Computed values

crystal; space group; method; volume per atom [Å^3/atom]
WSiC2; P-4m2; MACE-MPA-0 (machine-learned potential); 11.6